First-principles data

TiF₄* + AlCl₃* ⟶ AlCl₃F* + TiF₃* step at the Al-terminated γ-TiAl (110) slab; r²SCAN+rVV10//rev-vdW-DF2 (remark: this method puts whole depositions too far uphill; the energy of spin polarization is rev-vdW-DF2's; the slab's lower magnetic state isn't used); reaction energy at infinite separation of the adsorbed species: 0.90 eV
gas-phase reaction cyclo[C(CH2CH3)CH2CH2CH2CH2CH] → cyclo[C(CH2CH3)CHCH2CH2CHCH] + H2; r²SCAN-D4//PBE0-D3(BJ) (remark: the same calculation in ωB97M-V missed its lab check on main-group barriers); activation enthalpy of an individual reaction step at 298 K: 232.6 kJ/mol